Formula, System, Functional, Remark, in-plane surface stress τ in the direction of the 6.17 Å cell vector (positive in tension) [N/m], Surface stress component perpendicular to the 6.17 Å axis (positive in tension) [N/m], Magnitude of the surface shear stress along the 6.17 Å cell edge [N/m]
free-standing (110) film of 10 cation layers cut from zinc blende (F-43m) AlN, "indexed on a 4.4 × 4.4 × 4.4 Å cell, 2×2 cell, with 3 H2O taken up on each face per 54 Å² cell", r2SCAN+rVV10, not checked against measurements, 2.83, 0.27, 0.06